Calculated properties

r2SCAN-D4/SMD//B3LYP-D4 predicts that H3O⁺-assisted cleavage of the Si–N bond by H3PO4 in water for the Si(CH3)(OH)2-NHSiH3 cluster model of SiCN (3 further explicit waters, etchant at 1 mol/L, its parts already together, associative path) (remark: this method missed its lab check; the change with temperature is unreliable; ωB97M-V's Si-N barriers are far below those from measured etch rates) has a log10 k (Eyring, per bond, k in s⁻¹, 80 °C, 1 M preassociated etchant) of 5.2 and a log10 k (Eyring, per bond, k in s⁻¹, 160 °C, 1 M preassociated etchant) of 4.5.

LC-ωPBE-D3(BJ)/SMD//B3LYP-D4 gives rupture of the Si–N linkage of Si(CH3)(OH)2-NHSiH3 (a molecular model of SiCN) on attack by HF together with H3PO4 in water (3 further explicit waters, etchant at 1 mol/L, its parts already together, associative path) (remark: this method missed its lab check; the change with temperature is unreliable; ωB97M-V's Si-N barriers are far below those from measured etch rates) a log10 k (Eyring, per bond, k in s⁻¹, 80 °C, 1 M preassociated etchant) of 5.9 and a log10 k (Eyring, per bond, k in s⁻¹, 160 °C, 1 M preassociated etchant) of 5.1.